Calculated properties

Within r2SCAN ΔSCF on r2SCAN+rVV10 geometries, an F atom (bonded to Si of the surface; one of 2 alike) of reacted WF6 (split into F4W (on N) and 2 × F (on Si)) on clean β-Si₃N₄(10-10) surface (surface concentration Γ = 0.76 nm⁻²) (remark: its lab check passed, but had no case like this; other products may be lower) is found to have a binding energy E_b of the fluorine 1s level with respect to the vacuum level of the surface without adsorbates (calibrated to one measured line) of 692.08 eV.
An N atom (bonded to C and Ta) of intact adsorbed Ta(NtBu)(NEt2)3 on Si(100)-p(2×2) (clean, buckled dimers) (surface concentration Γ = 0.42 nm⁻²) was studied in r2SCAN+rVV10 (remark: at best metastable, as a reacted form is lower), where its internuclear distance of the nitrogen-carbon bond equals 1.45 angstrom, its internuclear distance of the nitrogen-tantalum bond equals 1.76 angstrom and its height h above the top non-H atom of the adsorbate-free slab equals 3.0 angstrom.
gaseous Te(SiH3) (name: (silyl)tellurium) was studied in G0W0@ωB97X-D3(BJ)//ωB97X-D3(BJ) (remark: not checked against measurements), where its E_B of occupied level 7 (numbered from the HOMO, degenerate levels grouped) equals 17.2 eV, its E_B of occupied level 8 (numbered from the HOMO, degenerate levels grouped) equals 17.6 eV, its E_B of occupied level 9 (numbered from the HOMO, degenerate levels grouped) equals 19.4 eV and its E_B of occupied level 10 (numbered from the HOMO, degenerate levels grouped) equals 20.1 eV.
Within PBEsol ΔSCF on r2SCAN+rVV10 geometries, an O atom (bonded to C; accepting an H bond from O) of intact adsorbed acetylacetone (enol) on hydroxylated w-ZnO(0001) with a bridging OH coverage of 5.6 nm⁻² (surface concentration Γ = 0.92 nm⁻²) (remark: the slab has an unscreened polarization field; the slab's own field lowers the top's lines by roughly 0.2 eV against the substrate's; at best metastable, as a reacted form is lower; a bond of the surface opens) is found to have a binding energy E_b of the oxygen 1s level with respect to the vacuum level of the surface without adsorbates (calibrated to one measured line) of 534.70 eV and a binding energy offset of the oxygen 1s photoemission peak from the substrate's own peak of 1.18 eV.
polar orthorhombic HfO₂ doped with 3.12% Sr (cation-site basis) with both compensating (1.56%) and uncompensated (3.12%) vacancies on the O sites (σ = 0, Hf₃₁SrO₆₁ SQS (one configuration), homogeneous P reversal through P4_2/nmc) was studied in r2SCAN+rVV10, where its mean anion–cation relative displacement equals 0.541 angstrom and its path-averaged effective charge of an anion equals -1.94 e.
Within r2SCAN+rVV10, the reaction AsH3(g) → AsH2* + H* (dissociative adsorption; AsH2 goes to the Al atom and H to the N atom) at two bonded surface atoms (bare Al and bare N) on clean AlN(10-10) (1.23 nm² cell) is found to have an outward dipole moment of the cell at the transition state relative to the unreacted surface of 0.21 e Å and a change in the cell's outward dipole with the products adsorbed, from the surface before the step of -0.31 e Å.
a (001) superlattice of perovskite SrTiO3 and SrHfO3 (2 and 2 cation planes in turn, stress-free, space group Pmc21) was studied in DFT-PBEsol (remark: not checked against measurements), where its lowest Γ-point optical phonon frequency (80-atom cell, no LO-TO splitting) equals 64 cm⁻¹ and its highest long-wavelength optical phonon frequency (80-atom cell, no longitudinal-transverse splitting) equals 829 cm⁻¹.
Within DFT (r2SCAN), an O atom (neighbours Ga at 1.82 Å (which has 4 O), In at 2.13 Å (6 O), In at 2.19 Å (6 O); 3.36 Å from the defect) at an O vacancy (charge +2; the missing O was bonded to 1 In and 2 Ga; nearest metals In at 2.3 Å, Ga at 2.3 Å, Ga at 2.4 Å, In at 2.9 Å and In at 3.4 Å) in a-In–Ga–Zn–O with cation ratio In:Ga:Zn = 3:2:1 (remark: such values missed their lab check; a learned potential made the glass; includes a lasting rearrangement of the glass; the sign means little, as η is near 1) is found to have a C_Q(¹⁷O) of 5.27 MHz and a η_Q of 0.99.
A surface Mo atom (bonded to 10 Mo, and to Ti and Br of the adsorbate; 0.1 Å below the adsorbate-free surface's top heavy atom; one of 2 alike) beside intact adsorbed TiBr4 on pristine Mo(110) (surface concentration Γ = 0.89 nm⁻²) was studied in PBEsol ΔSCF on r2SCAN+rVV10 geometries (remark: its lab check passed, but had no case like this; partly dissociated, with a bond stretched by over 18%; at best metastable, as a reacted form is lower), where its E_B(Mo 3d5/2) (E_F = 0, calibrated to one experimental line) equals 227.48 eV and its binding energy offset of the molybdenum 3d5/2 photoemission peak from the substrate's own peak equals -0.41 eV.
Within r2SCAN on HSE06 geometries, a nearest-neighbor Sc_Mg–F_O pair in magnesium oxide (MgO) (charge +1, spin 1/2, about C2v symmetry, nucleus: Sc with 5 O at 2.12 to 2.20 Å and 1 F at 2.26 Å, part of the defect and with the most spin) (remark: transition-metal guests' couplings missed their lab check; the orbital term is left out, and may be large) is found to have an isotropic ⁴⁵Sc hyperfine coupling constant A_iso of -95.4 MHz and an axial anisotropic part b of the scandium-45 hyperfine tensor (A∥ = a + 2b) of -38.3 MHz.
Within PBEsol on r2SCAN geometries, Y diffusion by exchange with a vacancy in NiAl intermetallic (Pm-3m) (initial Y substitution on the Ni sublattice with an Ni vacancy, most stable pair places Y on an Al site, chemical-potential bounds set by the pure elements or zero vacancy formation energy, no other compounds considered) (remark: the same calculation in r2SCAN missed its lab check; may not be converged with the cell's size; an upper bound; diffusion in real samples may be far faster) is found to have an activation energy of diffusion with equilibrium vacancies, Ni-rich of 3.26 eV and an activation energy of diffusion with equilibrium vacancies, Al-rich of 2.14 eV.
Within HSE06 on r2SCAN geometries, an In atom (bonded to 6 O at 2.13 to 2.37 Å) in a-In–Ga–Zn–O with cation ratio In:Ga:Zn = 5:1:3 (sample 6, generated by quenching, no defect introduced) (remark: such values missed their lab check, which had only other elements; a learned potential made the glass; the sign means little, as η is near 1) is found to have a nuclear quadrupole interaction constant C_Q(¹¹⁵In) of 101 MHz.
Within hybrid DFT (HSE06), a nearest-neighbor Ca_Al–C_O pair in alpha-Al₂O₃ (R-3c) (charge -1, spin 1, about C1 symmetry, nucleus: Al with 5 O at 1.87 to 2.03 Å and 1 C at 1.91 Å, 1.91 Å from the atom with the most spin) is found to have an e²qQ/h of ²⁷Al of -13.4 MHz, a quadrupolar asymmetry parameter η_Q of 0.31, a site spin magnetisation (Voronoi-cell integration) of 0.009 electrons, an atomic s spin population ρ_s (PAW sphere) of -0.007 electrons, a p contribution to the site's PAW-sphere spin magnetisation of -0.006 electrons and a N_d↑ − N_d↓ in the atom's PAW sphere of 0.006 electrons.
Within DFT-PBEsol, a single Co adatom on Cu(1 ML, pseudomorphic)/Rh(111) (remark: not checked against measurements; the added element's arrangement is assumed) is found to have a ΔE_hop, easy direction of 0.077 eV and an exchange diffusion barrier with a surface atom of 0.195 eV.
Within optB88-vdW//rev-vdW-DF2, the reaction Si2H6* → 2 SiH3* on Si-terminated tetragonal MoSi2(112) precovered with 16.9 F per nm² (1.24 nm² cell) (remark: the same calculation in rev-vdW-DF2 missed its lab check on clean surfaces' barriers; the surface itself rearranges; the layer has a lower arrangement that the search missed; the layer rearranges into a higher form than its reference, and a lower one may exist; may include a further rebuilding of the surface; only an estimate, as no saddle converged) is found to have a transition-state energy relative to the adsorbed reactant of 3.77 eV.
gaseous Sn(NEtMe)4 (name: tetrakis(ethylmethylamido)tin) was studied in binary-encounter-Bethe (BEB) theory on G0W0 levels//ωB97X-D3(BJ) (remark: not checked against measurements), where its electron-impact total ionization cross section (TICS) at 50 eV equals 48.7 Å², its electron-impact total ionization cross section (TICS) at 70 eV equals 51.1 Å², its electron-impact total ionization cross section (TICS) at 100 eV equals 49.4 Å², its electron-impact total ionization cross section (TICS) at 200 eV equals 38.7 Å², its electron-impact total ionization cross section (TICS) at 500 eV equals 22.5 Å² and its electron-impact total ionization cross section (TICS) at 1000 eV equals 13.6 Å².